Computed values

1. free-standing (101) slab of polar orthorhombic (Pca21) HfO2 with 8 cation layers, polar axis along c, 3 NH3 adsorbed on each surface per 36 Å² cell: r2SCAN+rVV10 (remark: not checked against measurements) energy of the crystal that it was cut from relative to the bulk monoclinic (P21/c) phase 44.8 meV per cation
2. a free-standing (111) film of 3 cation layers cut from polar orthorhombic (Pca21) ZrO2, polar axis c, in-plane lattice relaxed, with areas as cut, bare, faces named by its polarization as cut: PBEsol on r2SCAN+rVV10 geometries (remark: not checked against measurements) energy of the crystal that it was cut from relative to the bulk monoclinic (P21/c) phase 52.3 meV per cation